Calculated properties

- Li<sub>4</sub>H (R-3m, rhombohedral): DFT-r2SCAN ΔH<sub>f</sub> -0.1 eV atom⁻¹